DFT results

- ZrSnS4 (P-3m1, trigonal): r2SCAN+rVV10 D_calc 4.09 g/cm^3, energy above the convex hull of competing phases 0 meV/atom, cohesive energy Ec 4.78 eV atom⁻¹
- BaMg2IrH8 (R-3m, rhombohedral): r2SCAN+rVV10 formation energy from the elements -0.43 eV atom⁻¹
- K2SnH2S3 (P1): HSE06 hybrid DFT calculated Eg (direct) 2.90 eV
- NaAl2Ge (I4/mmm, tetragonal): r2SCAN, from the Fermi surface average plasma frequency ωp 4.34 eV